Calculated properties

wurtzite AlN with oxygen substituted on 6.25% of anion sites and a compensating cation-vacancy concentration of 2.08% of cation sites, (0001) film at +1% biaxial strain, Al47N45O3 cell, uniform polarization reversal through the layered hexagonal structure | DFT (LDA) (remark: the same calculation in r2SCAN+rVV10 missed its lab check; real films switch at far lower fields) | intrinsic E$_{c}$ from the steepest slope of the path (forward) 31.5 MV/cm | intrinsic coercive field from the maximum slope of the switching path, backward 31.5 MV/cm
(10$\bar{1}$0) LaCl$_{3}$ surface, reaction LaBr2* + Cl* + HBr(g) → LaBr3* + HCl(g) at a top La atom (originally bonded to 8 Cl), 1.96 nm^2 surface supercell | HSE06-D3(BJ)//r2SCAN+rVV10 (remark: not checked against measurements) | ligand uptake energy (negative = exothermic) -0.10 eV
monoclinic Hf$_{0.5}$Zr$_{0.5}$O$_{2}$, space group P21/c, with Sr on 6.25% and Nb on 12.5% of cation sites, zero external stress, random alloy modelled by one Hf$_{13}$Zr$_{13}$Nb$_{4}$Sr$_{2}$O$_{64}$ SQS | DFT-PBEsol | mean strain-clamped static permittivity, electronic plus ionic 21.4 | lowest eigenvalue of the clamped static dielectric tensor 17.0 | second-largest principal static permittivity at constant strain 22.7 | largest principal static ε$_{r}$ at constant strain 24.5
InN (P63mc) with Si on 1.39% of the In sites (4.5×10²⁰ cm⁻³), periodic array of neutral dopants, at the undoped r2SCAN lattice, no spin-orbit coupling | LAK on r2SCAN geometries (remark: not checked against measurements) | ΔE$_{V}$ on doping (host-core aligned) -0.022 eV | spectral weight retained by the valence band edge 96 % | VBM weight on Si 0.1 % | dopant-induced CB edge shift (host-core reference) -0.027 eV | unfolded spectral weight of the conduction band minimum 99 % | Si character of the CBM 0.4 %
beta-Si$_{3}$N$_{4}$ in P6$_{3}$/m, V$_\text{N}$–Ti$_\text{Si}$ center, N sublattice position coordinated by 3 Si atoms, mean separation 1.73 Å, total spin magnetization 0 μB (charge state +1), 1 μB (charge state 0) | HISS | mass-weighted atomic displacement between the relaxed +1 and 0 charge states 1.33 amu^½ Å | largest atomic displacement between the +1 and 0 charge states 0.16 Å
reaction MoO2(acac)2* + O* → MoO2(CH3C(O)CHC(CH2)O)(acac)* + OH* on Mo(321) precovered with 7.8 O per nm², 1.67 nm² cell, acac: acetylacetonate | harmonic transition-state theory on rev-vdW-DF2 (remark: this method missed its lab check on clean surfaces' barriers; the layer rearranges into a higher form than its reference, and a lower one may exist; no saddle, and the path may rise further; may be too fast, as any rise to the separated fragments isn't counted) | common logarithm of the rate constant of the forward reaction in s⁻¹ per site, at 200 °C and unit coverages -2.1 | common logarithm of the rate constant of the forward reaction in s⁻¹ per site, at 300 °C and unit coverages 0.1 | common logarithm of the rate constant of the forward reaction in s⁻¹ per site, at 400 °C and unit coverages 1.6
Nb in Im$\bar{3}$m, iridium replacing niobium at the pure edge (1/2)⟨111⟩ dislocation, b = 1/2⟨111⟩, line direction ⟨112⟩, slip plane (110), defect spacing of 8.0 Å along the line | DFT-PBEsol | nearest-neighbor distance of Ir at the dislocation core 2.53 Å | Löwdin Q(Ir), core site 0.28 e | core-centre distance of the minimum-energy site 0.9 Å | excess Voronoi volume of its most stable site in the clean dislocation core -3.1 %
GaSb (F-43m) with Cd on 3.12% of the Ga sites (5.5×10²⁰ cm⁻³), periodic array of neutral dopants, at the undoped r2SCAN+rVV10 lattice, no spin-orbit coupling | TASK on r2SCAN geometries (remark: the same calculation in HSE06 missed its lab check) | absorption-edge blueshift 0.465 eV | hole conductivity effective mass 0.312 m_0 | Drude plasma frequency 1.56 eV
dissociation of adsorbed N$_{2}$O into NO* and N* on Ru(0001) bearing 1.3 1,5-cyclooctadiene per nm², 1.59 nm² cell, cod: 1,5-cyclooctadiene | harmonic transition-state theory on rev-vdW-DF2 (remark: this method missed its lab check on clean surfaces' barriers) | decadic logarithm of the forward rate coefficient in s⁻¹ at 200 °C 11.8 | decadic logarithm of the forward rate coefficient in s⁻¹ at 300 °C 12.0 | decadic logarithm of the forward rate coefficient in s⁻¹ at 400 °C 12.1 | log10 of the site-normalized backward rate constant in s⁻¹ at unit coverages, 300 °C -6.8 | log10 of the probability of reaction per impinging gas molecule at 300 °C, provided the layer does not block it 0.0
HfSi2 in Cmcm, free-standing 0.82 nm diameter [001] nanowire, 12 atoms per repeat, as Hf4Si8 | DFT-r2SCAN (remark: magnetic here, unlike the bulk, perhaps spuriously) | mean change in bond length after relaxation, relative to the as-cut structure -1.4 % | greatest width of the nanowire between atomic centres 7.3 Å
an extra Rh atom in amorphous Zr2Al2O7, charge +1, mean over cells | DFT-r2SCAN (remark: a learned potential made the glass) | Bader charge of rhodium (Rh) at the beginning of the diffusion hop 0.48 e | net spin moment at the initial site of the migration path 0.0 Bohr magnetons | first-neighbor distance of Rh at the starting point of the migration path 2.03 Å | glass strain energy at the initial minimum of the migration path 1.82 eV
Mg_Al near the a-Al$_{2}$O$_{3}$/a-InGaZnO$_{4}$ interface, 0.5 Å into the amorphous Al2O3 from interface 2, at a site bonded to 4 O, Fermi level at the VBM of amorphous InGaZnO4, against hcp Mg and fcc Al | DFT-HSE06 (remark: one site in one model; not converged with the cell's size; a hybrid's energy for a metal is a doubtful reference; not checked against measurements) | defect formation energy in charge state 0 3.60 eV
VN in P$\bar{6}$m2, Cd$_\text{i}$ diffusion | optB86b-vdW on r2SCAN geometries (remark: not checked against measurements) | migration barrier within the (001) plane 1.61 eV | upper-bound activation energy for migration in three dimensions 1.75 eV | dissolution energy of Cd at the rate-limiting saddle point (reference: bulk cadmium) 17.18 eV
Pd2Al3 in P-3m1, N at a vacancy of Pd near Pd on Al's site, replacing one 2d Al atom | RPBE + defect scattering theory (remark: not checked against measurements) | average residual resistivity per at.% over crystal directions, dilute limit 34.0 μΩ cm per at.%
B on Si's site with added H near the interface of pseudomorphic Si0.75Ge0.25 on Si(001), 0.7 angstroms inside the Si$_{0.75}$Ge$_{0.25}$ from interface 1 | DFT-r2SCAN (remark: one site in one model; the passivant doesn't stay bonded at the defect; not checked against measurements) | energy released on binding a free H atom, with the defect in charge state -1 both before and after 0.46 eV
unsupported (100) slab of rutile TiO$_{2}$ (space group P42/mnm) containing 6 cation layers, 2×2 surface cell of 54 Å², each face with 1 units of 3 O exchanged for 2 N | one-shot HSE06 on r2SCAN+rVV10 orbitals and geometries (remark: this method missed its lab check; the k-mesh can miss a band edge) | bulk-based ionization potential (IP) of the surface with higher E$_{vac}$ 8.08 eV | ionisation potential from the bulk valence band maximum at the lower-vacuum-level face 8.03 eV
zinc-blende ZnSe in F$\bar{4}$3m, H$_\text{i}$–V$_\text{Se}$ center, charge state -1 | DFT-r2SCAN (remark: such values missed their lab check, which had only other elements) | initial-state contribution to the Zn 2p XPS binding-energy shift from the pristine crystal, averaged over 2 atoms 1.9 Å from the defect centre -0.23 eV | initial-state contribution to the Zn 2p XPS binding-energy shift from the pristine crystal, averaged over 2 atoms 2.5 Å from the defect centre -0.73 eV | initial-state contribution to the Se 3d XPS binding-energy shift from the pristine crystal, averaged over 4 atoms 3.6 Å from the defect centre -0.30 eV | initial-state ΔE$_{B}$(Se 3d) w.r.t. perfect crystal (avg. of 2 atoms at r = 3.8 Å from defect center, lower-valued of 2 site types at this r) -0.46 eV | Se 3d BE(defective) − BE(pristine), initial state only, 2-atom mean for the higher-valued of 2 kinds of site at 3.8 Å from the defect centre -0.24 eV | initial-state contribution to the Zn 2p XPS binding-energy shift from the pristine crystal, averaged over 2 atoms 4.2 Å from the defect centre -0.26 eV
germanium dangling bond back-bonded to three germanium atoms near the interface of GeO$_{2}$ with Ge(001), 1.5 Å into the Ge from interface 2, total charge 0, reaction: Ge• + NH3 → Ge-NH2 + H | DFT-r2SCAN (remark: one path at one site in one model; the bonds that change differ from those named; the released atom ends up bonded, not free; an end point may not be fully relaxed; may include a change elsewhere in the stack; only H's modes are counted; not checked against measurements) | zero-point vibrational energy (ZPVE) correction to the forward barrier height, with H -0.190 eV | zero-point energy correction to the forward activation energy, with deuterium -0.134 eV | ZPE correction to the reverse activation energy (H) -0.067 eV | zero-point energy correction to the reverse barrier for deuterium -0.048 eV | ZPE correction to the reaction energy (H) -0.123 eV | zero-point energy correction to the reaction energy, with deuterium -0.087 eV
one N atom replacing one O atom in amorphous Ga-Zn oxide (Ga:Zn atomic ratio 1:2), O site with d(O–Ga) = 1.85 Å and d(O–Zn) = 2.01, 2.01, 2.10 Å in the defect-free cell, ε$_{F}$ at CBM, μ = ½E(N$_{2}$) and ½E(O$_{2}$) | HSE06 (relaxed in HSE06) (remark: a learned potential made the glass; not checked against measurements, and a related check on crystals missed; one site in one model; may include the glass's own relaxation) | formation energy in charge state +1 6.32 eV | formation energy in charge state 0 4.87 eV | formation energy in charge state -1 3.13 eV
three-pulse thermal ALD process for NiSi$_{2}$ with Ni(CH$_{2}$CHCH$_{2}$)$_{2}$ first, SiHCl$_{3}$ second and H$_{2}$ third on Si-terminated NiSi$_{2}$(111), doses: 10 Pa for 2 s then 100 Pa for 10 s then 100 Pa for 10 s, with 5 s purges | a mean-field microkinetic model on rev-vdW-DF2 (worse than guessing on published processes) (remark: this model missed its lab check; growth from the precursor alone may be false; the model has no sink for the precursor's carbon, so any that stays limits growth; saturation is unsure, as dense layers rebuild the surface; no growth of NiSi2, with solid C favoured; that may be false, as this functional puts deposition too far uphill) | net Ni loading per cycle at T = 200 °C 0.037 atoms/nm² | net Si loading per cycle at T = 200 °C 0.00 atoms/nm²
clean Pt(111), ordered monolayer of the phosphonic acid C7H9O3P (R-PO(OH)2 → RPO3H* + ½ H2, R = benzyl) | rev-vdW-DF2 (remark: this kind of calculation missed its lab check; at one density or more, includes a rearrangement of the surface) | molecular areal density of lowest energy per molecule (candidates 3.75, 4.28 and 5) 3.75 molecules/nm²
the aqueous oxidation of the Ge-Si bond of Ge(OH)2-Si on an edge of a ten-atom cage cut from silicon and capped with H, as on a (100) face, with Si elsewhere (a cluster model of SiGe) by H2O2, 3 further explicit waters, etchant at 1 mol/L, multistep oxidation | LC-ωPBE-D3(BJ)/SMD//B3LYP-D4 (remark: this method missed its lab check) | G(reactant complex) − G(separated reactants) at 25 °C 15.9 kJ mol⁻¹ | ΔG(separated reactants → TS1) for Si-O formation with 2 H transfers at 25 °C 89.5 kJ mol⁻¹ | Gibbs free energy of the first intermediate (bond intact) relative to the separated reactants at 25 °C 74.7 kJ mol⁻¹ | G$_{rel}$ of Int2 (bond cleaved without replacement, T = 25 °C, isolated reactants as zero) 68.4 kJ mol⁻¹ | Gibbs energy of the third transition state relative to the separated reactants (Ge-O forms, O-O breaks and 2 H transfers, 25 °C) 118.9 kJ/mol | relative Gibbs energy of the post-reaction complex (25 °C, separated reactants as zero) -414.5 kJ mol⁻¹
amorphous In-Ga-Zn oxide (In:Ga:Zn = 1:1:4), Ga atom (neighbours O at 1.83, 1.85 and 1.87 Å; H at 1.63 Å; nearest metal Zn at 2.97 Å; 1.63 Å from the defect) at an O vacancy holding two H (charge 0; as two H on metals; the missing O was bonded to 1 In, 1 Ga and 2 Zn; nearest metals Ga at 1.8 Å, Zn at 2.1 Å, In at 2.4 Å, Zn at 2.6 Å and Ga at 3.3 Å) | DFT-r2SCAN (remark: such values missed their lab check; a learned potential made the glass; the sign means little, as η is near 1) | ⁷¹Ga C_Q -6.1 MHz | EFG asymmetry parameter η 0.89
RuO$_{2}$ in P4$_{2}$/mnm, one N atom captured by the O monovacancy, N coordinated by 3 Ru | DFT-r2SCAN (remark: run without spin, though r2SCAN would give the crystal moments) | closest N-Ru contact 1.81 Å | off-center displacement of N from the vacancy at the nearest ideal O site 0.11 Å
ordered AlSb$_{0.5}$As$_{0.5}$ in P$\bar{4}$m2, Ti$_\text{i}$, alloy with ordered site occupancies | r2SCAN+rVV10 (remark: the spin is unsure; a lower state may be missing) | no. of unpaired electrons for defect charge +2 2 | no. of unpaired electrons for defect charge +1 3 | Ti site-projected magnetic moment inside the PAW augmentation sphere, defect charge +2 1.45 Bohr magnetons | Ti site-projected magnetic moment inside the PAW augmentation sphere, defect charge +1 1.81 Bohr magnetons
amorphous gallium-zinc oxide (1:1 Ga:Zn), O atom (neighbours Ga at 1.87 Å (which has 3 O), Zn at 1.91 Å (4 O), Zn at 1.96 Å (4 O); 2.74 Å from the defect) at an O vacancy holding one H (charge -1; as H on metal; the missing O was bonded to 2 Ga and 1 Zn; nearest metals Zn at 1.7 Å, Ga at 1.7 Å, Ga at 2.1 Å, Zn at 3.4 Å and Ga at 3.5 Å) | DFT-r2SCAN (remark: such values missed their lab check; a learned potential made the glass; metals trap two of the electrons) | electric quadrupole coupling constant C_Q of the O-17 nucleus 4.86 MHz | EFG asymmetry parameter η 0.40
Ni(CH3CH(CH2)CH3)Cl adsorbed on Al-terminated NiAl(100) | rev-vdW-DF2 | d$_{min}$(Ni–Al), adsorbate Ni to surface Al 2.36 Å | nearest-neighbour distance from adsorbate Ni to surface Ni 2.73 Å | d$_{min}$(C–Al), adsorbate C to surface Al 2.10 Å | d$_{min}$(Cl–Al), adsorbate Cl to surface Al 2.29 Å | nickel–carbon bond length in the adsorbate 2.29 Å | d$_{max}$(C-C) within the adsorbate 1.54 Å
CoCp2 adsorbed on bare Pd(111), coverage 0.95 per nm², intact | vdW-DF2 (remark: the same calculation in r2SCAN+rVV10 missed its lab check; partly dissociated, with a bond stretched by over 18%) | adsorption energy, defined as E(adsorbate/surface) − E(surface) − E(free adsorbate) -0.88 eV
Ir in Fm$\bar{3}$m, (111) cleavage through a layer of substitutional Re on Ir sites, Γ_Re = 3.91 nm⁻² (1 per 4 primitive 2D cells), cell charge q = 0, cleaved between atomic planes spaced by 2.22 Å | r2SCAN+rVV10 on r2SCAN geometries (remark: not checked against measurements) | ideal work of separation to form two relaxed surfaces 6.13 J m⁻²
zinc-blende GaAs in F$\bar{4}$3m, H$_\text{i}$–O$_\text{As}$ center, charge 0, C3v symmetry, local vibrational mode: the 3rd highest of 4, shared by the defect's O and H, 2-fold degenerate | RPBE at r2SCAN's lattice (remark: the cell may be too small) | harmonic wavenumber for a supercell of 64 lattice sites with single-k-point sampling 393 cm-1
amorphous In-Zn oxide (In:Zn = 1:5), Zn atom (bonded to 4 O; 3.56 Å from the defect) at interstitial H (charge -1; as a hydroxyl; nearest metals Zn at 2.4 Å, Zn at 2.4 Å, Zn at 2.6 Å, Zn at 2.8 Å and In at 2.9 Å) | LAK on r2SCAN geometries (remark: such values missed their lab check; a learned potential made the glass; it may ionize in a larger cell; metals trap two of the electrons, and in HSE06 such forms are almost never as stable as charge +1) | C_Q (e²qQ/h) of ⁶⁷Zn 19.4 MHz
(101)-oriented α-cristobalite SiO$_{2}$ with 4.9 single surface silanol groups per square nanometer, etch step (*O)3Si(CH3) + CF3(g) → (*O)3Si(CH2•) + CHF3(g) (CF3• taking H), supercell cross-section 1.63 nm² | transition-state theory on HSE06-D3(BJ)//r2SCAN+rVV10 with a CCSD(T) cluster correction (remark: this method missed its lab check on barriers; a barrierless path may exist; semilocal DFT tends to lower or remove radicals' barriers) | log10(r/s⁻¹) for barrier crossing per vacant site from the gas at 1 Torr and 25 °C -5.1 | log10(r/s⁻¹) for barrier crossing per vacant site from the gas at 1 Torr and 250 °C -2.1 | log10(r/s⁻¹) for barrier crossing per vacant site from the gas at 1 Torr and 600 °C -0.3 | common logarithm of the rate coefficient in s⁻¹ for crossing the barrier from the adsorbed state at 25 °C 2.4 | common logarithm of the rate coefficient in s⁻¹ for crossing the barrier from the adsorbed state at 250 °C 6.3